Within vdW-DF2, Mg2Zn3Al in R-3m is found to have a volume of 19 Å³ per atom.

A15 V3Ge in Pm-3n (+3.6% shear strain between [001] and [110]) was studied in LDA, where its density of states within about 0.2 eV of the Fermi level equals 1.493 states/eV per atom, its energy relative to the unstrained cell equals 2.032 meV/atom and its shear stress equals 2.169 GPa.

Fr2CuCl5 in P4/mmm was studied in PBEsol, where its volume equals 33 Å³ per atom.

Within MS2, nickel monogermanide in P4/nmm, #129 ((110)-plane biaxial strain: -4.5%, cell clamped out of plane) is found to have a density of states within about 0.2 eV of the Fermi level of 0.272 states/eV per atom and a mean Fermi velocity of 6.185 10⁵ m/s.

Within HSE06, TaNb₂Si₃C₆ in P3m1, #156 (at the lattice parameters of TaTi₂Si₃C₆) is found to have a density of states within about 0.4 eV of the Fermi level of 0.227 states/eV per atom.

Within revM06, InGa₂P₃ in Cmc2₁, #36 is found to have a theoretical smallest direct gap of 3.396 eV.

Within MS-B86bl, Lu₂BiSbO₆ in R3, #146 (-0.5% equibiaxial strain in (0001)) is found to have a theoretical band gap of 3.5 eV.

TmLa2O4I in P4/mmm was studied in HSEsol, where its magnetic moment equals 0.2 μB per atom.

K₂CdZrO₄ in I4̄, #82 was studied in LDA, where its formation energy equals -2.3 eV per atom.

Y₃CuSnSe₇ in P6₃, #173 was studied in TASK, where its theoretical smallest direct gap equals 1.674 eV.

ZnGaAlSeTe3 in P1 was studied in r2SCAN, where its lowest optical phonon at the zone centre (negative if imaginary) equals 65.16 cm⁻¹.

Within TM, In₄Sn in C2/m, #12 (+1.5% equibiaxial strain in (001)) (remark: doubtful) is found to have an energy relative to the unstrained cell of 4.095 meV/atom.